{"formula": "a-InGaZnO4 (cooling rate 3 K/ps)", "case": "Zn atom (bonded to 4 O at 1.91 to 2.01 Å) (the lower in coupling of 2 such), sample 8, generated by quenching, no defect introduced", "xc": "r2SCAN", "remark": "such values missed their lab check; a learned potential made the glass", "zinc-67 quadrupolar coupling C_Q [MHz]": -18.2, "electric field gradient asymmetry parameter": 0.76}
{"formula": "amorphous In-Ga-Zn oxide (In:Ga:Zn = 4:2:3)", "case": "In atom (with a share of the trapped electrons; neighbours O at 2.08, 2.13, 2.23 and 2.52 Å; nearest metal Ga at 2.69 Å; 1.69 Å from the defect) at an O vacancy (charge 0; the missing O was bonded to 1 In, 1 Ga and 1 Zn; nearest metals Ga at 1.5 Å, In at 1.7 Å, Zn at 2.3 Å, In at 3.2 Å and Zn at 3.4 Å)", "xc": "LAK on r2SCAN geometries", "remark": "such values missed their lab check, which had only other elements; a learned potential made the glass", "¹¹⁵In C_Q [MHz]": -362, "electric field gradient asymmetry parameter": 0.38}
{"formula": "clean Si(001)-(2×1) under +3.0% biaxial strain", "case": "reaction P (second layer) + Si (top layer) → P (top layer) + Si (second layer) (direct exchange between the top two layers; the two bonded atoms swap places directly, with no adatom or vacancy to help), 2.51 nm² supercell", "xc": "transition-state theory on r2SCAN+rVV10", "remark": "not checked against measurements; a bare dimer is flat rather than buckled in some state; on this stretched face a flat dimer may be lower", "lg(k/s⁻¹) at 400 °C": 3.8, "lg(k/s⁻¹) at 600 °C": 5.9, "lg(k/s⁻¹) at 800 °C": 7.2, "lg(k/s⁻¹) at 1000 °C": 8.0}
{"formula": "WZ AlN(0001) between Ti-terminated TiB2(0001) plates with no voltage across them", "case": "8 cation planes in the film, lattice mismatch taken up by straining the AlB2-type TiB2, sharp-interface monodomain model", "xc": "PBEsol with a finer k-mesh on r2SCAN+rVV10 geometries", "remark": "the same calculation in r2SCAN+rVV10 missed its lab check; includes any change in the interface's bonding", "Δφ_Bn on switching P from pointing toward the electrode to pointing away from it [eV]": -1.88}
{"formula": "the gas-phase reaction PH2(NEtMe) → PH3 + MeN=CHMe", "xc": "ωB97M-V//PBE0-D3(BJ)", "remark": "not checked against measurements", "ΔH_rxn at 298 K [kJ mol⁻¹]": 59.7, "Gibbs free energy of reaction at 298 K and 1 bar [kJ mol⁻¹]": 14, "Gibbs free energy of reaction at 500 K and 1 bar [kJ mol⁻¹]": -18, "Gibbs free energy of reaction at 700 K and 1 bar [kJ mol⁻¹]": -50}
{"formula": "GaAs", "sg": "F-43m, No. 216", "case": "arsenic vacancy in the gallium core of the 90° Shockley partial, Burgers vector 1/6⟨112⟩, line along ⟨110⟩, glide plane (111), core structure: glide set, with the double-period reconstruction, one defect per 16.0 Å of line", "xc": "r2SCAN", "remark": "this method missed its lab check in Si; includes the potential of a charged line, which depends on the cell", "E_b to the dislocation (q = +1, E_b > 0 attractive) [eV]": 1.62, "E_b to the dislocation (q = -1, E_b > 0 attractive) [eV]": 1.26}
{"formula": "gas-phase reaction Ru(acac)3 → Ru(CH3C(O)CHCO)(acac)2 + CH3", "case": "acac: acetylacetonate", "xc": "rev-vdW-DF2//PBE0-D3(BJ)", "remark": "not checked against measurements", "Δ_rH(298 K) [kJ mol⁻¹]": 234.5}
{"formula": "short-circuited capacitor of tetragonal P4mm BaTiO3(001) with Ir-terminated IrAl(001) electrodes", "case": "17 cation planes thick, ending in BaO, CsCl-type IrAl strained to fit the film, abrupt single-domain model, at the interface that the polarization points away from", "xc": "r2SCAN+rVV10", "remark": "not checked against measurements; the electrode is strained by up to 6.2%", "vertical distance between the outermost film cations and the electrode's surface plane [Å]": 2.69, "buckling of the interfacial electrode plane [Å]": 0.23, "QTAIM charge per unit area on the closer half of the electrode [e/nm²]": 0.80, "avg. Bader charge, outermost film O [e]": -1.18, "signed distance from the film's outermost cation plane to its outermost oxygen atom (outward positive) [Å]": 0.52}